DFT results

trigonal cesium antimony bromide (Cs<sub>3</sub>Sb<sub>2</sub>Br<sub>9</sub>) (P-3m1) | r²SCAN+rVV10 | crystal density 4.41 g/cm3 | E<sub>coh</sub> 2.87 eV/atom
Hg2O (P21/c) | r²SCAN+rVV10 | shear modulus G 13 GPa | modulus of elasticity in tension 34 GPa
monoclinic La<sub>2</sub>MnCrO<sub>6</sub> (C2/m) | r²SCAN+U | V/N 12.0 Å³/atom
orthorhombic Ti<sub>5</sub>Be<sub>2</sub>B<sub>4</sub> (Cmmm) | r²SCAN | maximum magnetic moment on an individual atom 0.59 μB | magnetic polarization J 0.00 T | absolute spin polarisation at the Fermi level 0.0 % | ferromagnetic stabilization energy relative to the lowest competing magnetic order -18.2 meV per magnetic atom
Y3Ta2N6 (I4/mmm) | r²SCAN | V/N 13.7 Å³/atom
monoclinic ZnNi$_{3}$B$_{2}$ (C2/m) | r²SCAN | bulk modulus B 216 GPa
orthorhombic LiAlC (Pnma), compare: mixture | GGA-PBE | PBE-optimized volume 10.15 Å³/atom | GGA-PBE formation energy E<sub>form</sub> -0.135 eV/atom
monoclinic CrB<sub>2</sub>O<sub>4</sub>F<sub>2</sub> (Cm) | HSE | computed E<sub>g</sub> 3.09 eV
orthorhombic TmCuS<sub>2</sub> (Pnma) | r²SCANh (remark: 4f levels left out) | computed direct gap E<sub>g</sub>^dir 2.71 eV
tetragonal MgMnO<sub>2</sub> (P4/mmm), double counting: following, kelvin: 600 | PBEsol+DMFT at 600 K | magnetic-ion contribution to the states at the poorer edge of the DMFT gap (0 if there is no gap or a wide band sets it) 0.0 %
monoclinic V(OH)Cl·2H<sub>2</sub>O (Cm) | r²SCAN+rVV10 | net magnetization 0.00 Bohr magnetons per atom
trigonal Li<sub>2</sub>AgI<sub>3</sub> (P-3m1) | HSE | computed direct gap E<sub>g</sub>^dir 3.99 eV
tetragonal Cs<sub>4</sub>HfSe<sub>4</sub> (P4<sub>2</sub>/nmc), no spin | GGA-PBE | crystal density 4.24 g/cm3 | E<sub>coh</sub> 3.53 eV/atom
orthorhombic ThOsIn (Pnma) | r²SCAN | shear modulus G 31 GPa | modulus of elasticity in tension 86 GPa
trigonal NaBa<sub>2</sub>LaSi<sub>2</sub>O<sub>8</sub> (P-3m1) | HSE | enthalpy of formation -3.01 eV/atom
double perovskite Ba<sub>2</sub>MgMoO<sub>6</sub> | r²SCAN+U | bulk modulus B 134 GPa
orthorhombic V<sub>3</sub>AsN (Cmcm), double counting: fixed, kelvin: 600 | PBEsol+DMFT at 600 K with a fixed double counting | magnetic-ion contribution to the states at the poorer edge of the DMFT gap (0 if there is no gap or a wide band sets it) 0.0 %
orthorhombic Y<sub>6</sub>Ni<sub>2</sub>In (Immm) | r²SCAN | crystal density 5.49 g/cm3 | ΔE vs. competing phases 5 meV/atom | E<sub>coh</sub> 4.40 eV/atom | density of states at the Fermi energy 0.82 per eV per atom
Na2CrF6 (P42/mnm) | r²SCAN | enthalpy of formation -2.95 eV/atom
triclinic Na<sub>3</sub>V<sub>2</sub>O<sub>5</sub> (P-1) | r²SCAN | net magnetization 0.30 Bohr magnetons per atom
hexagonal strontium metatantalate (SrTa<sub>2</sub>O<sub>6</sub>) (P6<sub>3</sub>/mcm) | DD-r²SCANH with spin-orbit coupling | DD-r²SCANH E<sub>g</sub>(min. direct) − E<sub>g</sub>(fundamental) 0.04 eV
Rb2Li4O3 (C2/m) | r²SCAN+rVV10 | V/N 15.0 Å³/atom
rhombohedral Pb<sub>4</sub>SnTe<sub>5</sub> (R-3m) | r²SCAN+rVV10 | net magnetization 0.00 Bohr magnetons per atom
monoclinic Hf<sub>5</sub>N<sub>4</sub>S<sub>4</sub> (P2/m) | HSE | enthalpy of formation -1.79 eV/atom
Tl2CuFeF6 (Fm-3m) | r²SCAN+rVV10 | crystal density 7.50 g/cm3 | ΔE vs. competing phases 42 meV/atom | E<sub>coh</sub> 4.01 eV/atom
monoclinic Rb<sub>3</sub>CuZrS<sub>4</sub> (P2<sub>1</sub>) | r²SCAN | crystal density 3.24 g/cm3 | ΔE vs. competing phases 39 meV/atom
tetragonal TiVN<sub>2</sub> (I4<sub>1</sub>/amd), no spin | r²SCAN | shear modulus G 124 GPa | modulus of elasticity in tension 332 GPa
CsZnBr3 (Pm-3m) | r²SCAN+rVV10 | crystal density 4.99 g/cm3 | ΔE vs. competing phases 76 meV/atom | E<sub>coh</sub> 2.79 eV/atom
U4W2Co9B4 (P6/mmm) | r²SCAN | maximum magnetic moment on an individual atom 1.44 μB | magnetic polarization J 0.15 T | absolute spin polarisation at the Fermi level 46 % | ferromagnetic stabilization energy relative to the lowest competing magnetic order -8.6 meV per magnetic atom
hexagonal sodium orthoborate (Na<sub>3</sub>BO<sub>3</sub>) (P-62m) | r²SCAN | net magnetization 0.00 Bohr magnetons per atom
BaAg2F8 (I422) | r²SCAN | net magnetization 0.00 Bohr magnetons per atom
Gd5Mn2O12 (C2/m) | GGA-PBE | crystal density 7.16 g/cm3 | ΔE vs. competing phases -12 meV/atom | E<sub>coh</sub> 6.23 eV/atom | density of states at the Fermi energy 0.38 per eV per atom